Calculated properties

At the G0W0 from r2SCAN (with r2SCAN's spin-orbit coupling added) level, CaFe2O4-type SrY2O4 shows a computed difference between the direct and fundamental band gaps (G0W0+SOC) of 0.00 eV.

According to G0W0 from r2SCAN (with r2SCAN's spin-orbit coupling added), ilmenite-type ZnGeO3 has a computed difference between the direct and fundamental band gaps (G0W0+SOC) of 0.22 eV.

According to G0W0 from r2SCAN (with r2SCAN's spin-orbit coupling added), HfSiO4 [I41/amd] has a computed difference between the direct and fundamental band gaps (G0W0+SOC) of 0.38 eV.

At the G0W0 from r2SCAN (with r2SCAN's spin-orbit coupling added) level, AgAlTe2 [I-42d] shows a computed difference between the direct and fundamental band gaps (G0W0+SOC) of 0.00 eV.

According to G0W0 from r2SCAN (with r2SCAN's spin-orbit coupling added), MgBeSn2As4 [I-4] has a computed difference between the direct and fundamental band gaps (G0W0+SOC) of 0.00 eV.

According to G0W0 from r2SCAN (with r2SCAN's spin-orbit coupling added), AlSb [F-43m] has a computed difference between the direct and fundamental band gaps (G0W0+SOC) of 0.53 eV.

At the G0W0 from r2SCAN (with r2SCAN's spin-orbit coupling added) level, In3AsSe3 [Cm] shows a computed difference between the direct and fundamental band gaps (G0W0+SOC) of 0.00 eV.

At the G0W0 from r2SCAN (with r2SCAN's spin-orbit coupling added) level, Lu6WO12 [R-3] shows a computed difference between the direct and fundamental band gaps (G0W0+SOC) of 0.09 eV.